Q: What does r2SCAN meta-GGA give for a nearest-neighbor $\mathrm{V_{O}}$–$\mathrm{Ba_{Hf}}$ pair in baddeleyite-type hafnium dioxide (O sublattice position coordinated by 3 Hf atoms, mean separation 2.08 Å, total spin magnetization 1 μB (charge state -1), 0 μB (charge state -2)) (remark: the host also self-traps holes; such values missed their lab check)?
A: The emission width at 0 K (hole capture at charge -2) is 0.47 eV.